Simulation summary

With r²SCAN, we obtain for ZrGa2 (space group Cmmm, #65) (remark: metallic, and in good metals electrons carry most of the heat) an electronic thermal conductivity by Wiedemann Franz at 300 K of 35 W/(m K), a bulk over shear modulus of 1.54, a longitudinal sound speed of 5.31 km/s, a transverse sound speed of 3.13 km/s, a mean sound speed of 3.47 km/s, a Debye temperature of 396 K and a minimum lattice thermal conductivity of 0.95 W/(m K). Calculations on Ti3Se (space group Cmcm, #63) with r²SCAN (remark: metallic, and in good metals electrons carry most of the heat) yield an electronic thermal conductivity by Wiedemann Franz at 300 K of 8.4 W/(m K), a bulk over shear modulus of 1.97, a longitudinal sound speed of 6.33 km/s, a transverse sound speed of 3.48 km/s, a mean sound speed of 3.88 km/s, a Debye temperature of 456 K and a minimum lattice thermal conductivity of 1.2 W/(m K). With r²SCAN, we obtain for Y3CuAl3Ge2 (space group P-62m, #189) (remark: metallic, and in good metals electrons carry most of the heat) an electronic thermal conductivity by Wiedemann Franz at 300 K of 19 W/(m K), a bulk over shear modulus of 1.58, a longitudinal sound speed of 5.60 km/s, a transverse sound speed of 3.28 km/s, a mean sound speed of 3.64 km/s, a Debye temperature of 402 K and a minimum lattice thermal conductivity of 0.93 W/(m K). With r²SCAN, we obtain for Nd2Zn5Sn (space group Cmcm, #63) (remark: metallic, and in good metals electrons carry most of the heat) an electronic thermal conductivity by Wiedemann Franz at 300 K of 13 W/(m K), a bulk over shear modulus of 1.54, a longitudinal sound speed of 4.40 km/s, a transverse sound speed of 2.59 km/s, a mean sound speed of 2.87 km/s, a Debye temperature of 312 K and a minimum lattice thermal conductivity of 0.71 W/(m K). With r²SCAN, we obtain for Hf2MoIn (space group P4/mmm) (remark: metallic, and in good metals electrons carry most of the heat) an electronic thermal conductivity by Wiedemann Franz at 300 K of 24 W/(m K), a bulk over shear modulus of 2.18, a longitudinal sound speed of 4.25 km/s, a transverse sound speed of 2.27 km/s, a mean sound speed of 2.53 km/s, a Debye temperature of 278 K and a minimum lattice thermal conductivity of 0.66 W/(m K). Calculations on LaAuAl5 (space group P4/mmm) with r²SCAN (remark: metallic, and in good metals electrons carry most of the heat) yield an electronic thermal conductivity by Wiedemann Franz at 300 K of 32 W/(m K), a bulk over shear modulus of 1.56, a longitudinal sound speed of 5.16 km/s, a transverse sound speed of 3.03 km/s, a mean sound speed of 3.36 km/s, a Debye temperature of 368 K and a minimum lattice thermal conductivity of 0.84 W/(m K). Calculations on LaNi2In (space group Pmma, #51) with r²SCAN (remark: metallic, and in good metals electrons carry most of the heat) yield an electronic thermal conductivity by Wiedemann Franz at 300 K of 22 W/(m K), a bulk over shear modulus of 2.89, a longitudinal sound speed of 3.87 km/s, a transverse sound speed of 1.88 km/s, a mean sound speed of 2.11 km/s, a Debye temperature of 234 K and a minimum lattice thermal conductivity of 0.59 W/(m K). Calculations on Y4RuCu3 (space group P4/mmm, #123) with r²SCAN (remark: metallic, and in good metals electrons carry most of the heat) yield an electronic thermal conductivity by Wiedemann Franz at 300 K of 32 W/(m K), a bulk over shear modulus of 2.12, a longitudinal sound speed of 4.53 km/s, a transverse sound speed of 2.44 km/s, a mean sound speed of 2.72 km/s, a Debye temperature of 296 K and a minimum lattice thermal conductivity of 0.70 W/(m K). Calculations on BaAgAl3 (space group I4mm, #107) with r²SCAN (remark: metallic, and in good metals electrons carry most of the heat) yield an electronic thermal conductivity by Wiedemann Franz at 300 K of 30 W/(m K), a bulk over shear modulus of 1.66, a longitudinal sound speed of 4.71 km/s, a transverse sound speed of 2.72 km/s, a mean sound speed of 3.02 km/s, a Debye temperature of 314 K and a minimum lattice thermal conductivity of 0.69 W/(m K). With r²SCAN, we obtain for BaCu3 (space group R-3m, #166) (remark: metallic, and in good metals electrons carry most of the heat) an electronic thermal conductivity by Wiedemann Franz at 300 K of 35 W/(m K), a bulk over shear modulus of 2.60, a longitudinal sound speed of 3.66 km/s, a transverse sound speed of 1.85 km/s, a mean sound speed of 2.07 km/s, a Debye temperature of 222 K and a minimum lattice thermal conductivity of 0.53 W/(m K). Calculations on SrCoIrSi2 (space group I-4m2, #119) with r²SCAN (remark: metallic, and in good metals electrons carry most of the heat) yield an electronic thermal conductivity by Wiedemann Franz at 300 K of 41 W/(m K), a bulk over shear modulus of 1.22, a longitudinal sound speed of 5.04 km/s, a transverse sound speed of 3.16 km/s, a mean sound speed of 3.48 km/s, a Debye temperature of 401 K and a minimum lattice thermal conductivity of 0.95 W/(m K). Measurements on MnB (Pnma) find a Debye temperature of 356 K (calorimetric, low-temperature specific heat). Calculations on MnB (space group Cmcm, #63) with r²SCAN (remark: metallic, and in good metals electrons carry most of the heat) yield an electronic thermal conductivity by Wiedemann Franz at 300 K (PBEsol) of 39 W/(m K), a bulk over shear modulus of 1.29, a longitudinal sound speed of 8.88 km/s, a transverse sound speed of 5.49 km/s, a mean sound speed of 6.05 km/s, a Debye temperature of 889 K and a minimum lattice thermal conductivity of 2.7 W/(m K). Calculations on Sr2Ag3Al (space group Cm, #8) with r²SCAN (remark: metallic, and in good metals electrons carry most of the heat) yield an electronic thermal conductivity by Wiedemann Franz at 300 K (PBEsol) of 21 W/(m K), a bulk over shear modulus of 2.68, a longitudinal sound speed of 3.42 km/s, a transverse sound speed of 1.71 km/s, a mean sound speed of 1.92 km/s, a Debye temperature of 194 K and a minimum lattice thermal conductivity of 0.44 W/(m K). With r²SCAN, we obtain for TaNbC2 (space group P4/mmm) (remark: metallic, and in good metals electrons carry most of the heat) an electronic thermal conductivity by Wiedemann Franz at 300 K of 34 W/(m K), a bulk over shear modulus of 1.46, a longitudinal sound speed of 7.52 km/s, a transverse sound speed of 4.50 km/s, a mean sound speed of 4.98 km/s, a Debye temperature of 663 K and a minimum lattice thermal conductivity of 1.8 W/(m K). Calculations on ScCoAl5 (space group P4/mmm) with r²SCAN (remark: metallic, and in good metals electrons carry most of the heat) yield an electronic thermal conductivity by Wiedemann Franz at 300 K of 68 W/(m K), a bulk over shear modulus of 1.33, a longitudinal sound speed of 7.82 km/s, a transverse sound speed of 4.79 km/s, a mean sound speed of 5.29 km/s, a Debye temperature of 625 K and a minimum lattice thermal conductivity of 1.5 W/(m K). With r²SCAN, we obtain for Sc5RuAl4 (space group P4/mmm, #123) (remark: metallic, and in good metals electrons carry most of the heat) an electronic thermal conductivity by Wiedemann Franz at 300 K of 32 W/(m K), a bulk over shear modulus of 1.77, a longitudinal sound speed of 6.47 km/s, a transverse sound speed of 3.67 km/s, a mean sound speed of 4.08 km/s, a Debye temperature of 459 K and a minimum lattice thermal conductivity of 1.1 W/(m K). Calculations on Sc3IrGa2AlGe2 (space group Amm2, #38) with r²SCAN (remark: metallic, and in good metals electrons carry most of the heat) yield an electronic thermal conductivity by Wiedemann Franz at 300 K of 18 W/(m K), a bulk over shear modulus of 1.48, a longitudinal sound speed of 5.65 km/s, a transverse sound speed of 3.37 km/s, a mean sound speed of 3.73 km/s, a Debye temperature of 429 K and a minimum lattice thermal conductivity of 1.0 W/(m K). Calculations on dyscrasite (Ag3Sb) (space group Pmm2, #25) with r²SCAN (remark: metallic, and in good metals electrons carry most of the heat) yield an electronic thermal conductivity by Wiedemann Franz at 300 K (PBEsol + spin-orbit coupling) of 40 W/(m K), a bulk over shear modulus of 4.98, a longitudinal sound speed of 3.31 km/s, a transverse sound speed of 1.32 km/s, a mean sound speed of 1.49 km/s, a Debye temperature of 164 K and a minimum lattice thermal conductivity of 0.45 W/(m K). With r²SCAN, we obtain for LaMgAgSi2 (space group I-4m2, #119) (remark: metallic, and in good metals electrons carry most of the heat) an electronic thermal conductivity by Wiedemann Franz at 300 K of 17 W/(m K), a bulk over shear modulus of 1.67, a longitudinal sound speed of 5.22 km/s, a transverse sound speed of 3.01 km/s, a mean sound speed of 3.34 km/s, a Debye temperature of 364 K and a minimum lattice thermal conductivity of 0.84 W/(m K). With r²SCAN, we obtain for Ti4N3 (space group Cmmm, #65) (remark: metallic, and in good metals electrons carry most of the heat) an electronic thermal conductivity by Wiedemann Franz at 300 K of 25 W/(m K), a bulk over shear modulus of 1.88, a longitudinal sound speed of 8.91 km/s, a transverse sound speed of 4.97 km/s, a mean sound speed of 5.53 km/s, a Debye temperature of 747 K and a minimum lattice thermal conductivity of 2.2 W/(m K). With r²SCAN, we obtain for DyPd2Si2 (space group I4/mmm, #139) (remark: metallic, and in good metals electrons carry most of the heat) an electronic thermal conductivity by Wiedemann Franz at 300 K of 51 W/(m K), a bulk over shear modulus of 2.43, a longitudinal sound speed of 5.12 km/s, a transverse sound speed of 2.64 km/s, a mean sound speed of 2.96 km/s, a Debye temperature of 343 K and a minimum lattice thermal conductivity of 0.88 W/(m K). With r²SCAN, we obtain for Sr3In11 (space group Immm, #71) (remark: metallic, and in good metals electrons carry most of the heat) an electronic thermal conductivity by Wiedemann Franz at 300 K of 20 W/(m K), a bulk over shear modulus of 3.20, a longitudinal sound speed of 2.99 km/s, a transverse sound speed of 1.40 km/s, a mean sound speed of 1.58 km/s, a Debye temperature of 154 K and a minimum lattice thermal conductivity of 0.35 W/(m K). With r²SCAN, we obtain for LaNiGe3 (space group I4mm, #107) (remark: metallic, and in good metals electrons carry most of the heat) an electronic thermal conductivity by Wiedemann Franz at 300 K of 49 W/(m K), a bulk over shear modulus of 1.89, a longitudinal sound speed of 4.79 km/s, a transverse sound speed of 2.67 km/s, a mean sound speed of 2.97 km/s, a Debye temperature of 332 K and a minimum lattice thermal conductivity of 0.80 W/(m K). Calculations on Mn3Co4Al (space group I4/mmm, #139) with r²SCAN (remark: metallic, and in good metals electrons carry most of the heat) yield an electronic thermal conductivity by Wiedemann Franz at 300 K (PBEsol) of 20 W/(m K), a bulk over shear modulus of 1.60, a longitudinal sound speed of 6.89 km/s, a transverse sound speed of 4.02 km/s, a mean sound speed of 4.46 km/s, a Debye temperature of 590 K and a minimum lattice thermal conductivity of 1.6 W/(m K). Calculations on Sc2MoAl3 (space group R-3m, #166) with r²SCAN (remark: metallic, and in good metals electrons carry most of the heat) yield an electronic thermal conductivity by Wiedemann Franz at 300 K of 18 W/(m K), a bulk over shear modulus of 1.48, a longitudinal sound speed of 7.26 km/s, a transverse sound speed of 4.33 km/s, a mean sound speed of 4.79 km/s, a Debye temperature of 544 K and a minimum lattice thermal conductivity of 1.3 W/(m K). With r²SCAN, we obtain for CaPtCu4 (space group P-6m2) (remark: metallic, and in good metals electrons carry most of the heat) an electronic thermal conductivity by Wiedemann Franz at 300 K of 85 W/(m K), a bulk over shear modulus of 2.45, a longitudinal sound speed of 4.59 km/s, a transverse sound speed of 2.36 km/s, a mean sound speed of 2.64 km/s, a Debye temperature of 317 K and a minimum lattice thermal conductivity of 0.84 W/(m K). Calculations on YNiP (space group P63/mmc) with r²SCAN (remark: metallic, and in good metals electrons carry most of the heat) yield an electronic thermal conductivity by Wiedemann Franz at 300 K of 27 W/(m K), a bulk over shear modulus of 1.96, a longitudinal sound speed of 6.15 km/s, a transverse sound speed of 3.39 km/s, a mean sound speed of 3.78 km/s, a Debye temperature of 438 K and a minimum lattice thermal conductivity of 1.1 W/(m K). Calculations on TiNbAlN (space group P-6m2) with r²SCAN (remark: metallic, and in good metals electrons carry most of the heat) yield an electronic thermal conductivity by Wiedemann Franz at 300 K of 29 W/(m K), a bulk over shear modulus of 1.59, a longitudinal sound speed of 7.79 km/s, a transverse sound speed of 4.56 km/s, a mean sound speed of 5.05 km/s, a Debye temperature of 631 K and a minimum lattice thermal conductivity of 1.7 W/(m K). With r²SCAN, we obtain for TiNbB2 (space group Amm2, #38) (remark: metallic, and in good metals electrons carry most of the heat) an electronic thermal conductivity by Wiedemann Franz at 300 K of 54 W/(m K), a bulk over shear modulus of 1.23, a longitudinal sound speed of 9.11 km/s, a transverse sound speed of 5.69 km/s, a mean sound speed of 6.27 km/s, a Debye temperature of 839 K and a minimum lattice thermal conductivity of 2.3 W/(m K). With r²SCAN, we obtain for ScCuGa5 (space group P4/mmm, #123) (remark: metallic, and in good metals electrons carry most of the heat) an electronic thermal conductivity by Wiedemann Franz at 300 K of 41 W/(m K), a bulk over shear modulus of 2.80, a longitudinal sound speed of 4.41 km/s, a transverse sound speed of 2.17 km/s, a mean sound speed of 2.43 km/s, a Debye temperature of 284 K and a minimum lattice thermal conductivity of 0.75 W/(m K). Calculations on TaWN (space group P4/nmm) with r²SCAN (remark: metallic, and in good metals electrons carry most of the heat) yield an electronic thermal conductivity by Wiedemann Franz at 300 K of 53 W/(m K), a bulk over shear modulus of 1.77, a longitudinal sound speed of 5.94 km/s, a transverse sound speed of 3.37 km/s, a mean sound speed of 3.75 km/s, a Debye temperature of 482 K and a minimum lattice thermal conductivity of 1.3 W/(m K). With r²SCAN, we obtain for YRhInGa4 (space group P4/mmm, #123) (remark: metallic, and in good metals electrons carry most of the heat) an electronic thermal conductivity by Wiedemann Franz at 300 K of 49 W/(m K), a bulk over shear modulus of 1.92, a longitudinal sound speed of 4.64 km/s, a transverse sound speed of 2.57 km/s, a mean sound speed of 2.87 km/s, a Debye temperature of 321 K and a minimum lattice thermal conductivity of 0.77 W/(m K).